DFT results

Compound; Symmetry; Functional; Remark; Alloy formation enthalpy from the Cmmm parent compounds SrMgZn2F8 and SrMgZn2H8 [meV/atom]
F4 H4 Mg1 Sr1 Zn2; Cmmm; mBEEF; doubtful: it includes the strain energy of another functional's geometry; -27.04